Task: estimate the scalar-relativistic CCSD(T) result for an isolated Ru⁰–Ba⁰ atom pair (lowest electronic state found, relative to the separate atoms) (remark: not checked against measurements).
Answer: interaction energy (0.9 Å apart) 426.1 eV, interaction energy (1 Å apart) 268.4 eV, interaction energy (1.1 Å apart) 167.8 eV, interaction energy (1.2 Å apart) 104.3 eV, interaction energy (1.3 Å apart) 64.33 eV and interaction energy (1.4 Å apart) 39.04 eV

Q: What does r2SCAN give for N on O's site in amorphous In-Ga oxide (In:Ga = 1:5) (at an O site originally bonded to Ga at 1.82 Å, Ga at 1.85 Å, In at 2.13 Å, Fermi level at the conduction band minimum, against ½N2 and ½O2) (remark: a learned potential made the glass; not checked against measurements, and a related check on crystals missed; a single hole may be bound too weakly; one site in one model)?
A: The formation energy (charge 0) is 4.63 eV.

Task: estimate the r2SCAN ΔSCF on r2SCAN+rVV10 geometries result for a surface Cu atom (bonded to 9 Cu, and to F of the adsorbate; level with the adsorbate-free surface's top heavy atom; one of 6 alike) beside reacted XeF2 (split into Xe (with no bond to the surface) and 2 × F (on Cu)) on clean Cu(111) surface (coverage 1.14 per nm²) (remark: its lab check passed, but had no case like this; other products may be lower).
Answer: core-level Cu 2p3/2 binding energy (from the Fermi level, calibrated to one measured line) 932.38 eV, core-level Cu 2p3/2 binding-energy shift (relative to the substrate's own line) -0.43 eV, initial-state part of the Cu 2p3/2 shift (relative to the substrate's own line) -0.53 eV and final-state (screening) part of the Cu 2p3/2 shift (relative to the substrate's own line) 0.10 eV

Q: What does r2SCAN+rVV10 give for parallel-stacked bilayer WSe2 along the AbA BcB → AbA CaC sliding path (at -1% biaxial strain, sites lettered from the bottom, anions in capitals) (remark: not checked against measurements)?
A: The energy of a shear domain wall (Frenkel-Kontorova model) is 0.915 eV/nm, the energy of a tensile domain wall (Frenkel-Kontorova model) is 1.440 eV/nm and the width of a tensile domain wall (Frenkel-Kontorova model) is 7.30 nm.

Task: estimate the PBE0-D3(BJ)//ωB97X-D3(BJ) result for the gas-phase electron-impact dissociative ionization e + TeO2F → TeO2⁺ + F + 2e (remark: not checked against measurements).
Answer: thermochemical threshold energy at 0 K 13.21 eV

Task: estimate the BEEF-vdW + harmonic transition-state theory on rescaled rev-vdW-DF2 geometries and vibrations result for H diffusion from below toward the Si-terminated (111) facet of C54 TiSi2 (axes a < b < c, the most weakly bound atom of an adsorbed layer of 10.3 H atoms/nm² (7 per cell), with the others left on the surface, from its most stable site up to 2.15 Å deep to that on the surface, no tunneling) (remark: not checked against measurements; the clean surface is partly reconstructed; the shallow and deep sites lie at nearly one depth; the layer reconstructs the surface, and other reconstructions may be lower).
Answer: log10 of the rate constant in s⁻¹ (200 °C) 8.6, log10 of the rate constant in s⁻¹ (300 °C) 9.4 and log10 of the rate constant in s⁻¹ (400 °C) 9.9

Q: What does r2SCAN-D4//ωB97X-D3(BJ) give for the gas-phase ion-pair formation e⁻ + Si(O)HMe → SiHMe⁺ + O⁻ + e⁻ (remark: not checked against measurements)?
A: The thermochemical threshold energy at 0 K is 13.22 eV.

Task: estimate the r2SCAN+rVV10 result for HF adsorbed on amorphous Al2O3 with 7.2 F per nm² (coverage 0.90 per nm², reacted: split into F (on Al) and H (on O), 1 F-H bond opened) (remark: not checked against measurements; one small patch, and a learned potential made the glass; the surface is metastable, as it has a lower form; other products may be lower).
Answer: reactive adsorption energy from the gas (negative if exothermic) -1.89 eV

Task: estimate the PBEsol result for C(i) in Pt2Al3 (P-3m1, No. 164) (remark: not checked against measurements).
Answer: formation energy relative to that of C's most stable site (extreme Pt-rich limit, where a native defect costs no energy) 0.00 eV, formation energy relative to that of C's most stable site (extreme Al-rich limit, where a native defect costs no energy) 1.56 eV and formation energy relative to that of C's most stable site (chemical potentials midway between their two extremes) 0.43 eV

Task: estimate the r2SCAN+rVV10 result for baddeleyite-type (P21/c) Hf0.5Zr0.5O2 with Al substituting 6.25% of the cations, dopant-compensating vacancies on 1.56% of the O sites and additional uncompensated vacancies on 3.12% of the O sites (stress-free, one quasi-random Hf15Zr15Al2O61 cell).
Answer: effective coordination number of Al 5.2, mean bond length of Al 1.927 Å, effective coordination number of Hf 6.5, mean bond length of Hf 2.122 Å, effective coordination number of Zr 6.2 and mean bond length of Zr 2.127 Å

Task: estimate the r2SCAN+rVV10//rev-vdW-DF2 result for Mo(PF3)4* on tetragonal MoSi2(110) (Mo/Si termination) (remark: the same calculation in rev-vdW-DF2 missed its lab check).
Answer: formation energy (against Mo(s), HF(g), PH3(g) and H2(g)) -10.53 eV

Task: estimate the scalar-relativistic r2SCAN result for an isolated Mg⁰–Sc⁰ atom pair (lowest electronic state found, the interaction energy over the bare nuclei's repulsion) (remark: not checked against measurements).
Answer: screening function (0.45 Å apart) 0.101, screening function (0.5 Å apart) 0.0822, screening function (0.6 Å apart) 0.0568, screening function (0.7 Å apart) 0.0418, screening function (0.8 Å apart) 0.0323 and screening function (0.9 Å apart) 0.0255

Task: estimate the HSE06-D3(BJ) on r2SCAN+rVV10 geometries result for a bilayer of H-WSTe (Te-W-S from the bottom) on WSe2 midway between AbA BaB and AbA CbC stacking (sites lettered from the bottom, anions in capitals, strained to a common lattice) (remark: not checked against measurements; sensitive to the layer spacing, which this method didn't relax).
Answer: energy relative to AbA BaB stacking 58.82 meV per unit cell

Task: estimate the r2SCAN+rVV10 result for aminated monoclinic HfO2(001), with 3.8 bridging NH2 and 3.8 bridging OH per nm², after replacing 2.8 NH2 per nm² by F (1.05 nm² cell) (remark: from a provisional projection; the starting surface has a lower form).
Answer: mean F-Hf ICOHP (added F bonded to 2 Hf) -3.87 eV and mean F-Hf bond order ICOBI (added F bonded to 2 Hf) 0.39

Q: What does PBE0-D3(BJ)//ωB97X-D3(BJ) give for gaseous GeH2(OH) (name: dihydrido(hydroxo)germanium) (remark: not checked against measurements)?
A: The vertical ionization energy is 8.54 eV, the adiabatic ionization energy is 7.55 eV, the vertical electron affinity is 0.87 eV, the adiabatic electron affinity is 1.62 eV and the anion vertical detachment energy is 2.36 eV.

Task: estimate the DD-PBE0 on HSE06 geometries result for a nearest-neighbor C(i)–H(i) pair in 4H-SiC (4H polytype, charge 0, spin 1/2, about Cs symmetry, nucleus: Si with 4 C at 1.78 to 1.90 Å, 1.78 Å from the atom with the most spin).
Answer: net spin on the atom (in its Voronoi cell) 0.032 electrons